double perovskite Sr2ScSbO6 in No. 14, temperature: 100
functional: r2SCAN
κph ∥ c (100 K, BTE, r2SCAN): 10.66 W/m-K

BaHgS2 in Pmc21, temperature: 100
functional: r2SCAN
κph ∥ c (100 K, BTE, r2SCAN): 2.91 W/m-K

CuAuS in Cmcm, temperature: 100
functional: r2SCAN
κph ∥ c (100 K, BTE, r2SCAN): 11.05 W/m-K

Ag2AlBS4 in No. 82, temperature: 100
functional: r2SCAN+rVV10
κph ∥ c (100 K, BTE, r2SCAN): 3.34 W/m-K